Simulation summary

formula & symmetry & theory & result \\
\hline
SnIn$_2$MgBa & #44 & DFT-r2SCAN & principal component of the electric field gradient at the barium site 4.68 ×10²¹ V/m²; η$_Q$(Ba) 0.22; Ba quadrupolar coupling magnitude 26.7 MHz; Ba NQR frequency ν$_{NQR}$ (highest line) 13.4 MHz; principal component of the electric field gradient at the magnesium site -0.91 ×10²¹ V/m²; η$_Q$(Mg) 0.27 \\
BaZn9Al2 & I41/amd & DFT-r2SCAN & principal component of the electric field gradient at the barium site 0.78 ×10²¹ V/m²; η$_Q$(Ba) 0.00; Ba quadrupolar coupling magnitude 4.47 MHz; Ba NQR frequency ν$_{NQR}$ (highest line) 2.24 MHz; principal component of the electric field gradient at the aluminum site 1.47 ×10²¹ V/m²; η$_Q$(Al) 0.74 \\
Fe$_2$Ni$_2$SrO$_7$ & #139 & r2SCAN+U & principal component of the electric field gradient at the strontium site 3.54 ×10²¹ V/m²; η$_Q$(Sr) 0.97; Sr quadrupolar coupling magnitude 26.1 MHz; Sr NQR frequency ν$_{NQR}$ (highest line) 3.99 MHz; principal component of the electric field gradient at the nickel site 2.09 ×10²¹ V/m²; η$_Q$(Ni) 0.59 \\
CdMgBa$_4$ & #123 & DFT-r2SCAN & principal component of the electric field gradient at the magnesium site 0.30 ×10²¹ V/m²; η$_Q$(Mg) 0.00; Mg quadrupolar coupling magnitude 1.43 MHz; Mg NQR frequency ν$_{NQR}$ (highest line) 0.430 MHz; principal component of the electric field gradient at the cadmium site 1.25 ×10²¹ V/m²; η$_Q$(Cd) 0.00 \\
YNiSi & Pnma & DFT-r2SCAN & principal component of the electric field gradient at the silicon site 2.27 ×10²¹ V/m²; η$_Q$(Si) 0.31 \\
SnHf$_4$C$_2$P & #187 & DFT-r2SCAN & principal component of the electric field gradient at the tin site -30.7 ×10²¹ V/m²; η$_Q$(Sn) 0.00; principal component of the electric field gradient at the carbon site 0.20 ×10²¹ V/m²; η$_Q$(C) 0.00; principal component of the electric field gradient at the phosphorus site 0.09 ×10²¹ V/m²; η$_Q$(P) 0.00 \\
CuSr$_2$O$_2$Cl & #166 & DFT-r2SCAN & principal component of the electric field gradient at the strontium site 10.6 ×10²¹ V/m²; η$_Q$(Sr) 0.00; Sr quadrupolar coupling magnitude 78.5 MHz; Sr NQR frequency ν$_{NQR}$ (highest line) 13.1 MHz; principal component of the electric field gradient at the copper site -10.0 ×10²¹ V/m²; η$_Q$(Cu) 0.00 \\
NH$_4$ScF$_4$ & #62 & r2SCAN+rVV10 & principal component of the electric field gradient at the scandium site -3.00 ×10²¹ V/m²; η$_Q$(Sc) 0.07; Sc quadrupolar coupling magnitude 15.9 MHz; Sc NQR frequency ν$_{NQR}$ (highest line) 3.41 MHz \\
Ag$_5$MgLa$_6$ & #71 & DFT-r2SCAN & principal component of the electric field gradient at the magnesium site -0.32 ×10²¹ V/m²; η$_Q$(Mg) 0.25; Mg quadrupolar coupling magnitude 1.56 MHz; Mg NQR frequency ν$_{NQR}$ (highest line) 0.461 MHz \\
Pb$_2$InP$_3$O$_{11}$ & #14 & DFT-r2SCAN & principal component of the electric field gradient at the indium site 8.32 ×10²¹ V/m²; η$_Q$(In) 0.16; In quadrupolar coupling magnitude 155 MHz; In NQR frequency ν$_{NQR}$ (highest line) 25.8 MHz \\
ZnNb$_4$Ta & #123 & DFT-r2SCAN & principal component of the electric field gradient at the tantalum site 1.94 ×10²¹ V/m²; η$_Q$(Ta) 0.00; Ta quadrupolar coupling magnitude 149 MHz; Ta NQR frequency ν$_{NQR}$ (highest line) 31.8 MHz; principal component of the electric field gradient at the zinc site -1.17 ×10²¹ V/m²; η$_Q$(Zn) 0.00 \\
IrTi$_3$N & #74 & DFT-r2SCAN & principal component of the electric field gradient at the nitrogen site -0.25 ×10²¹ V/m²; η$_Q$(N) 0.68; N quadrupolar coupling magnitude 0.124 MHz; N NQR frequency ν$_{NQR}$ (highest line) 0.114 MHz \\
Ru$_2$NiScB & #123 & DFT-r2SCAN & principal component of the electric field gradient at the boron site 0.19 ×10²¹ V/m²; η$_Q$(B) 0.00; B quadrupolar coupling magnitude 0.191 MHz; B NQR frequency ν$_{NQR}$ (highest line) 0.096 MHz \\
Mn$_2$TaTi & #123 & DFT-r2SCAN & principal component of the electric field gradient at the titanium site -0.34 ×10²¹ V/m²; η$_Q$(Ti) 0.00; Ti quadrupolar coupling magnitude 2.06 MHz; Ti NQR frequency ν$_{NQR}$ (highest line) 0.441 MHz; principal component of the electric field gradient at the tantalum site 2.09 ×10²¹ V/m²; η$_Q$(Ta) 0.00 \\
CoHf$_3$Y$_3$Te$_2$ & #189 & DFT-r2SCAN & principal component of the electric field gradient at the cobalt site 0.48 ×10²¹ V/m²; η$_Q$(Co) 0.00; Co quadrupolar coupling magnitude 4.83 MHz; Co NQR frequency ν$_{NQR}$ (highest line) 1.03 MHz; principal component of the electric field gradient at the tellurium site -13.9 ×10²¹ V/m²; η$_Q$(Te) 0.00 \\
Ag$_3$Y$_3$Ge$_2$Si & #189 & DFT-r2SCAN & principal component of the electric field gradient at the yttrium site 3.09 ×10²¹ V/m²; η$_Q$(Y) 0.55; principal component of the electric field gradient at the silver site 0.42 ×10²¹ V/m²; η$_Q$(Ag) 0.54; principal component of the electric field gradient at the germanium site -7.78 ×10²¹ V/m²; η$_Q$(Ge) 0.00 \\